Simulation summary

| Formula | Symmetry | Theory | Remark | Formation energy [eV/atom] |
|---|---|---|---|---|
| GeO4Sn | C2, No. 5 | r2SCAN+rVV10 | doubtful: it includes the strain energy of another functional's geometry | -1.59 |